Simulation summary

zinc-blende SiGe in F-43m, Br migration by the interstitial mechanism, an ordered alloy, path: the lowest for long-range travel, charge -1 / GGA-PBEsol (remark: a rival form or path lies close; not checked against measurements) / migration volume (positive if pressure raises the barrier) 0.9 Å^3 / rate of change of the diffusion barrier with equibiaxial tensile strain in the (001) plane, lowest value over orientations -38 meV/% / rate of change of the diffusion barrier with equibiaxial tensile strain in the (001) plane, highest value over orientations 59 meV/% / lower limit over orientations of the slope of hopping barrier versus tensile strain, uniaxial loading along [110] -47 meV/% / highest change in migration barrier per unit tensile strain over all orientations, uniaxial stress along [110] 76 meV/%
a single Cu adatom at a B step (with a triangular microfacet), with Co in every second site of its edge, of Cu(111) / r²SCAN+rVV10 (remark: this method missed its lab check on metal adatoms; the added element's arrangement is assumed) / adatom adsorption energy at the lower step edge, referenced to the isolated atom (negative if bound) -3.960 eV
Ga₂Cl₆ adsorbate on a hydroxylated α-Al₂O₃(0001) surface with a bridging OH coverage of 15.3 per nm², coverage 0.73 per nm², reacted: split into 2 × GaCl3 (on O), 2 Ga-Cl bonds opened / HSE06-D3//r²SCAN+rVV10 (remark: not checked against measurements; other products may be lower) / adsorption energy of the reacted state relative to the gas-phase molecule (negative if exothermic) -3.05 eV
amorphous gallium zinc oxide with an atomic Ga:Zn ratio of 5:1, O atom (bonded to 3 Ga at 1.83 to 2.00 Å), melt-quench model no. 1, without defects / r²SCAN with semicore states (remark: such values missed their lab check; a learned potential made the glass) / ¹⁷O quadrupole coupling constant (C_Q) 3.73 MHz
In-substituted 3C-SiC (F-43m) at a doping level of 1.8×10²¹ atoms/cm³ (3.7% of Si lattice positions), neutral dopants in a periodic supercell, undoped r2SCAN lattice parameters, without SOC / TASK on r²SCAN geometries (remark: not checked against measurements; its carriers are neither clearly free nor bound; the valence band edge is ill-defined) / calculated mean in-gap impurity-band position ⟨E_IB⟩ − E_VBM (minority spin) 0.23 eV / calculated E_min − E_V for the minority-spin impurity band in the band gap -0.06 eV / calculated minority-spin in-gap impurity band maximum above the valence band edge 0.49 eV / occupancy of the minority-spin in-gap impurity band 54 % / dopant (In) contribution to the spin-minority defect band in the gap 15 % / degree of localisation of the minority-spin in-gap impurity band on the atoms neighbouring In 35 %
baddeleyite-type hafnium oxide, Co dopant on a Hf site / r²SCAN with HSE06 band edges (remark: this method missed its lab check on levels) / ZPL (e⁻ capture at q = -1) 3.31 eV / reorganisation energy λ for electron capture by a centre of charge -1 0.87 eV / average vibrational quantum for electron capture by a centre of charge -1 69 meV / S (Huang–Rhys, lower bound) for e⁻ capture at q = -1 12.5 / classical nonradiative multiphonon (NMP) barrier for electron capture in charge state -1 1.71 eV / PL band width W(300 K) for electron capture by the -1 state 0.62 eV
amorphous 3:1:1 indium-gallium-zinc oxide, O atom (bonded to 2 In and 1 Ga; 3.62 Å from the defect) at an O vacancy holding one H (charge -1; as H on metal; the missing O was bonded to 2 In and 1 Zn; nearest metals In at 1.6 Å, In at 2.1 Å, In at 2.2 Å, Zn at 2.6 Å and Zn at 3.1 Å) / HSE06 on r²SCAN geometries (remark: such values missed their lab check; a learned potential made the glass; it may ionize in a larger cell; metals trap two of the electrons, and in HSE06 such forms are almost never as stable as charge +1) / ¹⁷O quadrupole coupling constant (C_Q) 4.49 MHz
individual Pd atom on the (111) surface of Ni / RPBE (remark: the same calculation in r2SCAN+rVV10 missed its lab check on barriers) / lowest-barrier direction's hop activation energy 0.070 eV
an O vacancy in a stack of amorphous HfO2 between TaN(001) electrodes, 1.9 Å from the electrode's outer plane at interface 2, at a site bonded to 2 Hf + 1 Ta, 8.0×10¹³ per cm² / LAK (remark: one site in one model; the defect moves or rebonds away from this site; includes a wider rearrangement of the stack; not checked against measurements) / formation energy at the Fermi energy of the electrode, using the O₂ molecule as the chemical potential reference 5.23 eV / reaction energy for O scavenging from this site by the electrode, interstitial incorporation in its interior (negative = exothermic) 4.12 eV / reaction energy for O scavenging from this site by an existing N vacancy in the electrode (negative = exothermic) 3.83 eV / ΔE for O transfer from this site to the nearest interface (negative = exothermic) 1.52 eV
clean (111) surface of rhodium, C atom (bonded to O and 2 C, and to Rh of the surface; C-O 1.37 Å, C-C 1.47 to 1.52 Å, C-surface Rh 2.12 Å) of intact adsorbed hexafluoroacetylacetone (enol), surface coverage 1.01 nm⁻² / PBEsol ΔSCF on r²SCAN+rVV10 geometries (remark: not checked against measurements) / core-level C 1s binding-energy shift (relative to C bonded to O and 2 C in gaseous Hhfac, 1.23, 1.43 and 1.54 Å from its heavy neighbours, after adding the adsorbate-free surface's work function) -3.59 eV
In₂O₃ in the amorphous phase, O atom (bonded to 3 In; 1.48 Å from the defect) at an O vacancy holding one H (charge +1; as H on metal; the missing O was bonded to 3 In; nearest metals In at 1.6 Å, In at 2.2 Å, In at 2.4 Å, In at 3.1 Å and In at 3.8 Å) / LAK on r²SCAN geometries (remark: such values missed their lab check; a learned potential made the glass; includes a lasting rearrangement of the glass) / ¹⁷O quadrupole coupling constant (C_Q) 4.99 MHz
Ge (germanium) in Fd-3m, cleavage fracture along a (111) sheet of H_i defects, 14.31 H atoms/nm² (2 per primitive in-plane cell), charge-neutral supercell, cleaved between atomic layers 2.46 Å apart / r²SCAN (remark: the guests by themselves already part the crystal; on a k-mesh that may miss the band edges) / calculated band gap at a rigid opening of 0.25 Å 0.58 eV / calculated band gap at a rigid opening of 0.45 Å 0.58 eV / calculated band gap at a rigid opening of 0.65 Å 0.58 eV / calculated band gap at a rigid opening of 0.9 Å 0.58 eV / calculated band gap at a rigid opening of 1.08 Å 0.58 eV / calculated band gap at a rigid opening of 1.4 Å 0.58 eV
BN (boron nitride) in F-43m, Ru dopant on a B site, charge state +1 / GGA-PBEsol (remark: from a small supercell, whose images affect the defect strongly) / separation between the ruthenium atom and each of its 4 nearest nitrogen atoms 1.83 Å / Ru–N stretching force constant for the 4 nearest N neighbors 25.5 eV/Å²
H/Si(110) (1 H on each first-layer Si), reaction Si-H* + SiMe3(NMe2) → Si-SiMe3* + HNMe2 (SiMe3(NMe2) = (dimethylamino)trimethylsilane), supercell area of 1.25 nm² / optB88-vdW//r²SCAN+rVV10 (remark: not checked against measurements) / ΔE_r for forming the adsorbed products from the non-interacting reactants -0.14 eV / reaction energy between isolated reactants and isolated products 0.29 eV / ΔE_des (gaseous product) 0.43 eV
O-deficient antipolar orthorhombic (Pbca) Hf₀.₂₅Zr₀.₇₅O₂ with 4.69% of the O sites vacant, uncompensated, fully relaxed Zr₂₄Hf₈O₆₁ supercell, one special quasi-random structure / r²SCAN+rVV10 (remark: not checked against measurements) / E − E_Pca2_1 -18.8 meV per formula unit
Ga₂O₃ in the amorphous phase, Ga atom (bonded to 5 O at 1.88 to 1.99 Å), melt-quench model no. 4, without defects / r²SCAN with semicore states (remark: such values missed their lab check; a learned potential made the glass) / nuclear quadrupole coupling constant C_Q of ⁷¹Ga 15.7 MHz
N-incorporated SiO₂ on the polar surfaces of 4H-SiC, Si atom (bonded to 3 C at 1.90 Å; 0.0 Å from the defect's centre; 0.7 Å into the 4H-SiC from the interface at the Si face (0001) of 4H-SiC) at a Si dangling bond (backed by three C) (charge 0; spin moment 1 μB; 0.7 Å into the 4H-SiC from the interface at the Si face (0001) of 4H-SiC) in a stack / r²SCAN ΔSCF on HSE06 geometries (remark: atoms' shifts narrowly missed their lab check; one small model of the interface; the mean of any spin-split line; the frozen core made Si's shifts 12% too large in test molecules) / Si 2p core-level shift relative to the mean binding energy inside defect-free 4H-SiC -0.18 eV
cyclo[C(CH₂CH₃)CHCH(O)CHCH](ad) → C5H4Et(ad) + O(ad) on ruthenium (10-11) / RPBE//rev-vdW-DF2 (remark: not checked against measurements) / energy change of the surface reaction, each species adsorbed on its own -1.14 eV
bare Mo(110) versus amorphous Si3N4 with 4.3 NH2 and 4.3 NH per nm², initial uptake of dicarbonyl(methylcyclopentadienyl)(nitrosyl)molybdenum after the inhibitor bis(dimethylamino)dimethylsilane (100 Pa; a layer with a one-molecule gap in each cell wherever it stays), precursor at 10 Pa / transition-state theory on rev-vdW-DF2//r²SCAN+rVV10 (no better than guessing on published processes) (remark: this method missed its lab check on sticking probabilities; first steps on ideal surfaces, not a film's selectivity; one patch of a glass that a learned potential made; the slab has a lower form; this approach missed its lab check on selectivity; uptake on Mo(110) may be too high) / log10 uptake rate on Mo(110) minus log10 uptake rate on Si₃N₄ at 150 °C 12.9 / log10 uptake rate on Mo(110) minus log10 uptake rate on Si₃N₄ at 250 °C 11.5 / log10 uptake rate on Mo(110) minus log10 uptake rate on Si₃N₄ at 350 °C 10.5
free pair of neutral scandium and silver atoms, most stable electronic state found within the spin-unrestricted approach / scalar-relativistic r²SCAN / number of excess majority-spin electrons at a distance of 0.7 Å 2 / number of excess majority-spin electrons at a distance of 0.8 Å 2 / number of excess majority-spin electrons at a distance of 0.9 Å 2 / number of excess majority-spin electrons at a distance of 1 Å 2 / number of excess majority-spin electrons at a distance of 1.1 Å 2 / number of excess majority-spin electrons at a distance of 1.2 Å 2
thermal atomic layer deposition of TiSi₂ from TiF₄ and then SiH₂Cl₂ on the silicon-terminated C54-TiSi₂(111) surface, doses: 10 Pa for 2 s then 100 Pa for 10 s, with 5 s purges / a mean-field microkinetic model on r²SCAN+rVV10//rev-vdW-DF2 (worse than guessing on published processes) (remark: this model missed its lab check; some by-products' volatility is assumed; saturation is unsure, as dense layers rebuild the surface; no growth of TiSi2; that may be false, as this functional puts deposition too far uphill) / net GPC (Si, 100 °C) 0.019 atoms/nm² / net GPC (Ti, 100 °C) 0.0094 atoms/nm²
low-density a-InGaZnO₄ (ρ = 5.53 g/cm³), In atom (bonded to 5 O at 2.07 to 2.21 Å), melt-quench model no. 3, without defects / r²SCAN (remark: such values missed their lab check, which had only other elements; a learned potential made the glass) / quadrupole coupling constant C_Q of ¹¹⁵In 311 MHz / electric-field-gradient (EFG) asymmetry η 0.66
Sn_ad on free-standing ML GaS / rev-vdW-DF2 (remark: not checked against measurements) / binding energy of the free neutral atom to the sheet (positive if bound) 0.87 eV
gas-phase reaction CH3C(O)OH + cyclo[OSiH2OSiH2] → CH3C(O)OSiH2OSiH2OH, second reactant: a molecular model of a siloxane ring of two Si; surface modeled: silica / ωB97M-V//ωB97X-D3(BJ) (remark: not checked against measurements) / enthalpy of activation at 298 K (singlet pathway, from separated reactants) -30.6 kJ mol⁻¹
gas-phase dissociation In(allyl)Me⁻ → In(allyl) + CH3⁻ / ωB97M-V//ωB97X-D3(BJ) (remark: not checked against measurements; a structure keeps a stray imaginary mode) / reaction energy for dissociation at 0 K 2.41 eV
the aqueous cleavage of the Si-O bond of SiF2-O in the ring SiF2O(SiH2O)2 (a cluster model of strained SiO2) by HF2⁻, 3 further explicit waters, etchant at 1 mol/L, an alternative to the lowest path found, associative path / ωB97M-V/SMD//B3LYP-D4 (remark: this method missed its lab check) / free energy of activation ΔG_act (25 °C, max. rise from reactants or any prior minimum) 18.1 kJ mol⁻¹
reaction Ta((CH3)3CN)(N(CH3)2)3(g) + 2 SiH4(g) → TaSi2(s) + CH3C(CH2)CH3(g) + 2 CH3NCH2(g) + 2 HCN(g) + 15/2 H2(g) / rev-vdW-DF2 (remark: this method missed its lab check, putting depositions too far uphill) / ZPE-uncorrected reaction energy (electronic energies only) 6.38 eV / Gibbs reaction energy at 200 °C, all gases at 1 bar each -0.92 eV / Gibbs reaction energy at 300 °C, all gases at 1 bar each -2.19 eV / Gibbs reaction energy at 400 °C, all gases at 1 bar each -3.48 eV
Si dangling bond back-bonded to two Si and one O near the HfO₂/Si(001) interface, 0.4 Å into the Si from interface 1, the upper (001) face of Si against HfO2, total charge 0, reaction: Si• + HF → Si-F + H / LC-ωPBE (remark: one path at one site in one model; the released atom ends up bonded, not free; an end point may not be fully relaxed; more than one step, with one saddle converged; the path dips below its start; the reactants have a lower arrangement; not checked against measurements) / energy barrier from the initial state to the transition state 0.25 eV
a-In-Ga-Zn-O (In:Ga:Zn = 5:1:6) containing an O_i defect, at a site where it rests at charge 0 as a peroxide ion, with O bonded to Zn at 2.15 Å, In at 2.26 Å, Zn at 2.45 Å, and O bonded to Zn at 2.01 Å, In at 2.23 Å, Ga at 2.32 Å, Fermi level at the conduction band minimum, against ½O2 / r²SCAN (remark: a learned potential made the glass; not checked against measurements, and a related check on crystals missed; one site in one model) / formation energy of the defect in the 0 charge state 0.58 eV / formation energy of the defect in the -2 charge state -0.02 eV
aqueous cleavage of the Si-O bond of Si(CH(CH3)2)(OH)2-OSiH3 (a cluster model of a low-k film or a silane's monolayer) by water, 3 additional explicit water molecules, pure water, associative mechanism / LC-ωPBE-D3(BJ)/SMD//B3LYP-D4 (remark: this method missed its lab check) / free energy of activation ΔG_act (25 °C, max. rise from reactants or any prior minimum) 112.8 kJ mol⁻¹ / log₁₀(k_TST/s⁻¹) per bond (pure H₂O, 25 °C) -7.0
fluorine substituting for oxygen in amorphous indium gallium zinc oxide (In:Ga:Zn = 1:3:2), in place of an O atom that had two Ga neighbors at 1.86 and 1.89 Å and one In neighbor at 2.19 Å / r²SCAN (remark: a learned potential made the glass; not checked against measurements; one site in one model; in a larger cell the conduction band may take its electrons; includes a lasting rearrangement of the glass) / (+1/−1) thermodynamic transition level below the conduction band edge -0.57 eV
an extra Na atom in amorphous TiSi2O6, charge +1, mean over cells / PBEsol on r²SCAN geometries (remark: not checked against measurements; a learned potential made the glass) / migration barrier over 10 Å from the lowest-energy site 0.56 eV